Calculated properties

NH3(ads) → NH2(ads) + H(ads) on Ir(111) at a F precoverage of 13.6 nm⁻², 1.03 nm² cell
functional: optB88-vdW//rev-vdW-DF2
remark: the same calculation in rev-vdW-DF2 missed its lab check on clean surfaces' barriers; any barrier to entering the layer is left out
ETS − E(gas-phase reactant): -0.79 eV

single Sn atom inserted into an amorphous SiN:H network with 20 at.% H, charge 0, mean over cells' lowest sites
functional: r2SCAN
remark: this method missed its lab check; the glass is a bond-switching model; the guest binds to a flaw of the glass in some cells
nearest-neighbor distance of Sn: 1.79 angstrom

titanium monosilicide (Pnma), Co dopant on a Si site
functional: PBEsol
remark: not checked against measurements; it's magnetic in only some functionals
ΔEf relative to the most stable Co site (Ti-rich limit set by E_f = 0 for a native defect): 0.00 eV
ΔEf relative to the most stable Co site (Si-rich limit set by E_f = 0 for a native defect): 2.73 eV
defect formation energy relative to the lowest-energy Co site, with chemical potentials halfway between their extremes: 0.00 eV

Si(100)-(2×1), with one H on each dimer atom, reaction Si-H* + BuPO3H2 → Si-O2P(OH)Bu* + H2 (BuPO3H2 = butylphosphonic acid), 1.18 nm² cell
functional: rev-vdW-DF2//r2SCAN+rVV10
remark: r2SCAN+rVV10 missed its lab check on barriers
barrier height measured from the adsorbed state: 0.82 eV
saddle-point energy relative to the isolated reactants: 0.17 eV

gas-phase reaction Al(CH3CH(CH3)O)(C2H5)2 → AlH(CH3CH(CH3)O)(C2H5) + C2H4
functional: optB88-vdW//PBE0-D3(BJ)
remark: the same calculation in ωB97M-V missed its lab check on main-group barriers
ΔH‡ at 298 K for one step: 127.6 kJ/mol

BCl3 on the fluorinated rutile SnO2(110) surface carrying 4.7 terminal and 4.7 bridging F atoms per nm², coverage 0.78 per nm², intact
functional: HSE06-D3//r2SCAN+rVV10
remark: not checked against measurements; depends on the slab's thickness; at best metastable, as a reacted form is lower in r2SCAN+rVV10
adsorption energy E_ads (negative = exothermic): -0.44 eV

the reaction NH2NH* → NH2N* + H* on Mo(111)
functional: r2SCAN+rVV10//rev-vdW-DF2
remark: not checked against measurements
reaction energy relative to isolated adsorbed species, without coadsorbate interactions: -0.33 eV

ordered In0.75Al0.25As (P-43m), Zn dopant on an Al site, an ordered alloy
functional: r2SCAN+rVV10 with HSE06 band edges + a hydrogenic model with r2SCAN's band mass
remark: spin-orbit coupling matters here, and is left out; this method missed its lab check
(0/-) charge transition level above the VBM: 0.04 eV
(0/-) charge transition level below the CBM: 0.99 eV

gas-phase reaction GeMeCl3 → GeCl3 + Me
functional: a collision-limit estimate on ωB97M(2)//PBE0-D3(BJ)
remark: not checked against measurements
upper-limit estimate of log10(k∞ / s⁻¹) at T = 200 °C: -18.9
upper-limit estimate of log10(k∞ / s⁻¹) at T = 300 °C: -12.4
upper-limit estimate of log10(k∞ / s⁻¹) at T = 400 °C: -7.8

water-solvated C3H3NS, singlet; ligand, in any protonation state: thiazole
functional: B3LYP-D4/C-PCM with 12 explicit outer waters
⟨nHB⟩ donated to outer-shell waters: 0.0
average hydrogen-bond number ⟨NHB⟩ (donor: outer waters, acceptor: solute): 1.3

an isolated pair of neutral I and Ta atoms, lowest electronic state found, head-on collision, by centre-of-mass energy
functional: scalar-relativistic ωB97M-V
remark: not checked against measurements
minimum approach distance at an energy of 1000 eV: 0.747 angstrom
minimum approach distance at an energy of 3000 eV: 0.551 angstrom

CaPd2Al3 (P6/mmm), r2SCAN structure
functional: PBEsol
(ρ₀λ)_a, constant mean free path: 21.0 ×10⁻¹⁶ Ω m²
resistivity–mean free path product for transport along c, constant-λ approximation: 12.5 ×10⁻¹⁶ Ω m²
resistivity × mean free path (constant MFP, based on direction-averaged conductivity): 17.1 ×10⁻¹⁶ Ω m²

niobium arsenide (I41md), isolated 0.59 nm thick (001) slab, 4 atomic layers, unlike faces with the top one Nb-terminated, with 8.3 Cl atoms/nm² adsorbed in an ordered layer on the top face
functional: RPBE on rescaled r2SCAN geometries
remark: not checked against measurements
E_ads per Cl atom (vs. ½ Cl2, negative = exothermic, ZPE excluded): -2.87 eV

amorphous SiO2 with an OH density of 4.1 per nm², holding the product of O-H* + MoOCl4 → O-MoOCl3* + HCl, reaction MoOCl3* + H2 → MoHOCl2* + HCl, 1.45 nm² cell
functional: r2SCAN+rVV10
remark: one patch of a glass that a learned potential made; the slab has a lower form
product-state length of the newly formed Mo–H bond: 1.69 angstrom

two-atom system of uncharged In and Ir in free space, lowest electronic state found, classical scattering by the repulsive part of the potential, by centre-of-mass energy
functional: scalar-relativistic ωB97M-V
remark: not checked against measurements
transport cross section at 100 eV: 5.55 Å²
transport cross section at 300 eV: 3.64 Å²
transport cross section at 1000 eV: 2.10 Å²
transport cross section at 3000 eV: 1.19 Å²

gas-phase reaction Ru(CO)4(py) → Ru(CO)3(py) + CO, py: pyridine
functional: a collision-limit estimate on PBE0-D3(BJ)
remark: not checked against measurements
upper-limit estimate of log10(k∞ / s⁻¹) at T = 200 °C: 4.3
upper-limit estimate of log10(k∞ / s⁻¹) at T = 300 °C: 6.6
upper-limit estimate of log10(k∞ / s⁻¹) at T = 400 °C: 8.2

NiSi (Pnma), randomly placed interstitial C atoms, 12.0 per 100 lattice sites, begun on the site that a learned potential chose
functional: PBEsol
remark: the interstitials may not be on their most stable site; the lattice partly rebuilt itself on relaxing; a cell changed shape, which a film might not allow
typical nearest-neighbor distance d(C–C): 2.98 angstrom
typical interatomic distance from carbon to the closest nickel atom: 1.96 angstrom
typical interatomic distance from carbon to the closest silicon atom: 1.87 angstrom
typical nearest-neighbor distance d(Ni–Ni): 2.51 angstrom
typical interatomic distance from nickel to the closest silicon atom: 2.25 angstrom
typical nearest-neighbor distance d(Si–Si): 2.65 angstrom

O at the coincidence boundary between Mo (110) and hexagonal wurtzite AlN (000-1) terminated by N, one solute atom per 0.84 nm², matched at 6:5 surface cells, rotated by 19.5°, AlN strained by 1.4% and -0.6%
functional: PBEsol
remark: not checked against measurements; an idealized interface, with no sites tried inside the AlN; a lower, rearranged form isn't counted
ΔE_seg for the lowest-energy segregation site, bulk Mo interstitial reference (negative = attractive): -2.02 eV

adlayer of vtms on Al-terminated θ-CuAl2(001), 1.83 nm² cell, vtms: vinyltrimethylsilane, SiC5H12
functional: rev-vdW-DF2
remark: not checked against measurements; the surface itself rearranges; a forced packing, past saturation
mean energy of adsorption per adsorbed species at 3.3 nm⁻² (more negative = stronger binding, zero = unbound): -1.13 eV
mean energy of adsorption per adsorbed species at 3.8 nm⁻² (more negative = stronger binding, zero = unbound): -0.74 eV
mean energy of adsorption per adsorbed species at 4.4 nm⁻² (more negative = stronger binding, zero = unbound): -0.03 eV

nickel monoaluminide (Pm-3m), Br_{i} diffusion, under 1 bar of Br2, as if the solution stayed dilute and no compound formed
functional: PBEsol + harmonic transition-state theory on rescaled r2SCAN geometries and vibrations
remark: not checked against measurements; the small cell strains the interstitial, raising its energy; the small cell strains the saddle, raising its energy
log₁₀[Φ/(atoms m⁻¹ s⁻¹)] at 100 °C: -82.5
log₁₀[Φ/(atoms m⁻¹ s⁻¹)] at 400 °C: -37.9
log₁₀[Φ/(atoms m⁻¹ s⁻¹)] at 800 °C: -17.2

orthorhombic platinum silicide, r2SCAN structure, axes b < a < c
functional: HSE06
remark: the lattice has imaginary phonons at 295 K in one or more functionals
⟨vF⟩: 9.41 ×10⁵ m/s

β-Si3N4(0001) with 6.0 NH2 and 6.0 NH per nm², etch step (*N)2(*NH)SnF + HF(g) → (*N)2SnF2···*NH2 (HF adding across the Sn-N back bond (to *NH); Sn in place of the reacting Si atom), 1.50 nm² cell
functional: HSE06-D3(BJ)//r2SCAN+rVV10
remark: the saddle may be that of another motion
calculated electronic gap of the thin slab model at the TS geometry, counting surface states: 4.40 eV

clean Ru(0001) surface, surface Ru atom (bonded to 9 Ru, and to C of the adsorbate; level with the adsorbate-free surface's top heavy atom; one of 6 alike) beside reacted GaMe3 (split into CH3Ga (on Ru) and 2 × CH3 (on Ru)), coverage 0.99 per nm²
functional: r2SCAN on r2SCAN+rVV10 geometries
remark: other products may be lower
Bader charge on Ru in the ground state: 0.06 e
QTAIM charge of Ru in the presence of the core hole, including the hole's charge: -0.22 e
spread of initial-state Ru 3d5/2 binding-energy shifts over like sites (maximum minus minimum): 0.05 eV

polar orthorhombic (Pca21) HfO2, (001) film at -1% biaxial strain, single domain, axis 1 the long one and 3 along the polarization as counted from fluorite
functional: r2SCAN
remark: not checked against measurements
elastic constant C44: 100 GPa
elastic constant C55: 102 GPa
elastic constant C66: 148 GPa